Calculated properties

According to DFT (PBEsol), Sn3Bi2Se3Te3 (C2/m) (+1% biaxial strain in the (010) plane) has an average volume per atom of 30.7 Å3/atom.
At the PET-OMAD-S (machine-learned potential) level, InAl2N2As (P3m1) shows an E_f of -0.75 eV per atom.
At the hybrid DFT (HSE06) level, pyrite-type PbO2 (Pa-3) shows a calculated bandgap energy of 0.00 eV. In experiments on PbO2 (β, P42/mnm), the optical gap is 1.7 eV.
At the DFT (PBEsol) level, thortveitite (O₇Sc₂Si₂) (C2/m, #12) (external pressure of 10 GPa) shows a calculated bandgap energy of 4.63 eV.